Simulation summary

hybrid DFT (HSE06) gives the (11-20) surface of Ta7Mo (space group R-3m) (9.2 Å film) a work function of 4.89 eV.

DFT (r2SCAN) predicts that a (101̄1)-oriented IrCo surface (space group P3̄m1) (6.6 Å thick film) has a work function of 4.59 eV.

DFT (r2SCAN) predicts that a (100)-oriented Zr₃NbBi surface (space group C2/m) (10.9 Å thick film) has a work function of 3.55 eV.

hybrid DFT (HSE06) gives a (100)-oriented YPdBC surface (space group P4/nmm) (7.4 Å thick film) (remark: doubtful) a work function of 3.22 eV.

TM predicts that a (010)-oriented LaRhGe surface (space group C2/m) (8.8 Å thick film) has a work function of 3.60 eV.

DFT (PBEsol) gives a (101)-oriented Fe₅Co₃Pt₂ surface (space group P4/mmm) (10.8 Å thick film) a work function of 4.43 eV.

EV93 gives a (010)-oriented LaY₄P₅ surface (space group Immm) (11.4 Å thick film) a work function of 3.39 eV.

DFT (PBEsol) gives the (101) surface of La4PdZn (space group P4/mcc) (7.0 Å film) a work function of 2.99 eV.

DFT (r2SCAN) predicts that a (0001)-oriented Pt₃Al₂ surface (space group P6₃/mmc) (19.4 Å thick film) has a work function of 4.80 eV.

DFT (PBEsol) predicts that a (010)-oriented CaMn₂Bi₂ surface (space group P2₁/m) (4.0 Å thick film) (remark: not the ground state) has a work function of 4.13 eV.

rVV10 predicts that a (101̄0)-oriented Ti₃TaSn₂ surface (space group P3̄m1) (16.1 Å thick film) has a work function of 4.33 eV.

DFT (r2SCAN) predicts that the (100) surface of CrFe2Rh (space group I4/mmm) (5.4 Å film) (remark: doubtful) has a work function of 4.42 eV.